DFT results

compound	system	theory	remark	2M_S at R = 1.8 Å
an isolated pair of neutral Ge atoms	lowest electronic state found, spin-unrestricted	scalar-relativistic CCSD(T)	unlike r2SCAN's	0.00